Computed values

formula, symmetry, case, method, E_f [eV]
RuPt2NiAl4, I4/mmm, "neutral Ru-on-Al antisite, 32-atom cell, from the pure elements", PBEsol, 2.29